Computed values

β-V2O5, element: Li by r2SCAN+rVV10 → avg. E_bind of interstitial Li 3.28 eV atom⁻¹, V_avg for Li intercalation 3.28 V, volume increase of the Li-filled structure relative to the unfilled host 10.6 %, lithium uptake in atoms per formula unit 1, decomposition energy after filling with lithium (negative if stable) 29 meV atom⁻¹
NbFeMn2O6 in R3, No. 146, element: Li by r2SCAN+U → avg. E_bind of interstitial Li 1.66 eV atom⁻¹, V_avg for Li intercalation 1.66 V, volume increase of the Li-filled structure relative to the unfilled host 5.1 %, lithium uptake in atoms per formula unit 1, decomposition energy after filling with lithium (negative if stable) 34 meV atom⁻¹
Ti3MgLi2O8 in R-3m, No. 166, element: Li by r2SCAN+U → avg. E_bind of interstitial Li 1.48 eV atom⁻¹, V_avg for Li intercalation 1.48 V, volume increase of the Li-filled structure relative to the unfilled host -0.3 %, lithium uptake in atoms per formula unit 2, decomposition energy after filling with lithium (negative if stable) 15 meV atom⁻¹
MoGd2O6 in Ccce, No. 68, element: Li by DFT (r2SCAN) → avg. E_bind of interstitial Li 1.80 eV atom⁻¹, V_avg for Li intercalation 1.80 V, volume increase of the Li-filled structure relative to the unfilled host 4.8 %, lithium uptake in atoms per formula unit 1, decomposition energy after filling with lithium (negative if stable) 27 meV atom⁻¹
Cu3P2O8 in P-1, No. 2, element: Li by DFT (r2SCAN) → avg. E_bind of interstitial Li 3.01 eV atom⁻¹, V_avg for Li intercalation 3.01 V, volume increase of the Li-filled structure relative to the unfilled host 11.7 %, lithium uptake in atoms per formula unit 2, decomposition energy after filling with lithium (negative if stable) 36 meV atom⁻¹
Co2VO4(AsO4) in Amm2, element: Li by r2SCAN+U → avg. E_bind of interstitial Li 4.14 eV atom⁻¹, V_avg for Li intercalation 4.14 V, volume increase of the Li-filled structure relative to the unfilled host 4.3 %, lithium uptake in atoms per formula unit 1, decomposition energy after filling with lithium (negative if stable) 51 meV atom⁻¹
Mo2O11P2 in P-1, No. 2, element: Li by r2SCAN+U → avg. E_bind of interstitial Li 4.15 eV atom⁻¹, V_avg for Li intercalation 4.15 V, volume increase of the Li-filled structure relative to the unfilled host 2.5 %, decomposition energy after filling with lithium (negative if stable) -4 meV atom⁻¹, average Li insertion potential 4.15 V
CoF4 in R-3, element: Li by r2SCAN+U → avg. E_bind of interstitial Li 6.52 eV atom⁻¹, V_avg for Li intercalation 6.52 V, volume increase of the Li-filled structure relative to the unfilled host 0.8 %, decomposition energy after filling with lithium (negative if stable) 39 meV atom⁻¹, average Li insertion potential 6.52 V
V2F9 in P1, No. 1, element: Li by r2SCAN+U → avg. E_bind of interstitial Li 5.27 eV atom⁻¹, V_avg for Li intercalation 5.27 V, volume increase of the Li-filled structure relative to the unfilled host 2.0 %, lithium uptake in atoms per formula unit 1, decomposition energy after filling with lithium (negative if stable) -4 meV atom⁻¹
CrBiO4 in I41/amd, No. 141 by DFT (r2SCAN) → avg. E_bind of interstitial Li 2.52 eV atom⁻¹, volume increase of the Li-filled structure relative to the unfilled host 6.3 %, V_avg for Li intercalation 2.52 V, lithium uptake in atoms per formula unit 1, decomposition energy after filling with lithium (negative if stable) 141 meV atom⁻¹
NiCuF6 in R-3, No. 148, element: Li by DFT (r2SCAN) → avg. E_bind of interstitial Li 5.69 eV atom⁻¹, V_avg for Li intercalation 5.69 V, volume increase of the Li-filled structure relative to the unfilled host 11.0 %, lithium uptake in atoms per formula unit 1, decomposition energy after filling with lithium (negative if stable) 28 meV atom⁻¹
FeAsO4 in Imma, No. 74, element: Li by r2SCAN+U → avg. E_bind of interstitial Li 3.64 eV atom⁻¹, V_avg for Li intercalation 3.64 V, volume increase of the Li-filled structure relative to the unfilled host 6.0 %, lithium uptake in atoms per formula unit 0.5, average Li insertion potential 3.64 V